DFT results

low-density non-crystalline InGaZnO4 (mass density 5.53 g/cm³), O atom (bonded to 1 In and 3 Zn at 1.92 to 2.15 Å), defect-free, quenched sample 7
functional: HSE06 on r²SCAN geometries
remark: such values missed their lab check; a learned potential made the glass
oxygen-17 quadrupolar coupling C_Q: -2.05 MHz